{"formula": "Al1 Fe1 Mg1 O4", "sg": "No. 74", "case": "Va_Mg^{×}, 28 atoms per supercell", "xc": "LC-ωPBE", "computed gap between filled and empty levels [eV]": 6.444, "net spin moment of the cell [μB]": 0.000, "largest spin moment on one atom [μB]": 4.161}
{"formula": "Ga1 In3 N4", "sg": "No. 166", "case": "Ga_In^{×} (site 2 of 2), 32 atoms per supercell", "xc": "DFT (LDA)", "computed gap between filled and empty levels [eV]": 0.000}
{"formula": "Au4 Sn1 Sr1", "sg": "No. 216", "case": "Li_Au, site fraction 1/16", "xc": "DFT (LDA)", "computed gap between filled and empty levels [eV]": 0.000}
{"formula": "Cd3 S4 Te2 Zn3", "sg": "No. 156", "case": "Sb_Te (site 2 of 2), site fraction 1/8", "xc": "DSH", "computed gap between filled and empty levels [eV]": 0.000}